Computed values

harmonic transition-state theory on rev-vdW-DF2 gives the reaction Mo(C2H5)F2* → Mo(C2H5)F* + F* on Mo(110) (remark: this method missed its lab check on barriers; the saddle has no imaginary mode on a rigid slab) a log10 of the forward rate constant in s⁻¹ at 200 °C of 8.4, a log10 of the forward rate constant in s⁻¹ at 300 °C of 9.2, a log10 of the forward rate constant in s⁻¹ at 400 °C of 9.8 and a log10 of the backward rate constant in site⁻¹ s⁻¹ at 300 °C and unit coverages of 5.4.

harmonic transition-state theory on RPBE//rev-vdW-DF2 gives the reaction AlCpCl* → Al(Cp)* + Cl* on Al-terminated θ-CuAl2(001) a log10 of the forward rate constant in s⁻¹ at 200 °C of 1.8, a log10 of the forward rate constant in s⁻¹ at 300 °C of 3.4, a log10 of the forward rate constant in s⁻¹ at 400 °C of 4.5 and a log10 of the backward rate constant in site⁻¹ s⁻¹ at 300 °C and unit coverages of 2.8.

harmonic transition-state theory on rev-vdW-DF2 predicts that CF3C(O)2CHC(CF3)O* → CHC(CF3)O* + CF3C(O)O* on Cu(111) (remark: this method missed its lab check on barriers) has a log10 of the forward rate constant in s⁻¹ at 200 °C of 6.6, a log10 of the forward rate constant in s⁻¹ at 300 °C of 7.8, a log10 of the forward rate constant in s⁻¹ at 400 °C of 8.6 and a log10 of the backward rate constant in site⁻¹ s⁻¹ at 300 °C and unit coverages of 2.4.

harmonic transition-state theory on r2SCAN+rVV10//rev-vdW-DF2 predicts that the dissociation step *CCHCHCHC → *CHCHCHC + *C on the (111) facet of Al3Sc terminated by both Al and Sc (remark: the same calculation in rev-vdW-DF2 missed its lab check on barriers) has a log10 of the forward rate constant in s⁻¹ at 200 °C of 0.4, a log10 of the forward rate constant in s⁻¹ at 300 °C of 2.5 and a log10 of the forward rate constant in s⁻¹ at 400 °C of 4.1.

harmonic transition-state theory on rev-vdW-DF2 gives the dissociation of cyclo[CH2CH2CHCHCH]* into CpH* and H* on the Pt(111) surface (remark: this method missed its lab check on barriers) a log10 of the forward rate constant in s⁻¹ at 200 °C of 7.0, a log10 of the forward rate constant in s⁻¹ at 300 °C of 8.0, a log10 of the forward rate constant in s⁻¹ at 400 °C of 8.8 and a log10 of the backward rate constant in site⁻¹ s⁻¹ at 300 °C and unit coverages of 5.1.

harmonic transition-state theory on rev-vdW-DF2 predicts that the surface reaction CH3C(CH)(CH3)NH2* + O* ⟶ CH3C(C)(CH3)NH2* + OH* on the Ru(0001) slab (remark: this method missed its lab check on barriers) has a 200 °C forward rate constant per site at unit coverages, log10(k/s⁻¹) of -0.5, a 300 °C forward rate constant per site at unit coverages, log10(k/s⁻¹) of 1.9, a 400 °C forward rate constant per site at unit coverages, log10(k/s⁻¹) of 3.6 and a log10 of the backward rate constant in site⁻¹ s⁻¹ at 300 °C and unit coverages of 3.2.

harmonic transition-state theory on optB88-vdW//rev-vdW-DF2 gives the surface reaction cyclo[C(CH3)(SiI3)CHCHCHCH](ads) → cyclo[C(CH3)(SiI2)CHCHCHCH](ads) + I(ads) on PtSi(011) (Si termination, b < a < c setting) (remark: the same calculation in rev-vdW-DF2 missed its lab check on barriers) a log10 of the forward rate constant in s⁻¹ at 200 °C of 8.1, a log10 of the forward rate constant in s⁻¹ at 300 °C of 9.0, a log10 of the forward rate constant in s⁻¹ at 400 °C of 9.7, a log10 of the backward rate constant in site⁻¹ s⁻¹ at 300 °C and unit coverages of -6.0 and a log10 of the reaction probability per gas-surface collision at 300 °C of 0.0.

harmonic transition-state theory on optB88-vdW//rev-vdW-DF2 predicts that the dissociation of adsorbed NH into adsorbed H and N on Co/Si-terminated CoSi(100) (remark: the same calculation in rev-vdW-DF2 missed its lab check on barriers) has a log10 of the forward rate constant in s⁻¹ at 200 °C of -0.5, a log10 of the forward rate constant in s⁻¹ at 300 °C of 1.9, a log10 of the forward rate constant in s⁻¹ at 400 °C of 3.6 and a log10 of the backward rate constant in site⁻¹ s⁻¹ at 300 °C and unit coverages of 6.6.